Computed values

With RPBE, we obtain for the (100) surface of YCoGaGe₂ (I4mm, #107) an adsorption energy of atomic hydrogen at the GGA-RPBE level of -0.31 eV.

With r²SCAN+rVV10, we obtain for Li4Lu5Po8Te2 (P-3m1) a magnetic moment per atom of 0.00 μB per atom.